According to r²SCAN-L, an Au substitutional on Ti in D022 titanium trialuminide (space group I4/mmm, tetragonal) (1 in 9) (remark: doubtful: it includes the strain energy of another functional's geometry) has a ΔE_sub of 1.84 eV. According to HSE06+D3(BJ), a S substitutional on Te (site 1 of 3) in hafnium tritelluride (HfTe₃) (space group P2₁/m, monoclinic) (1 in 24) (remark: doubtful: it includes the strain energy of another functional's geometry) has a ΔE_sub of -0.80 eV.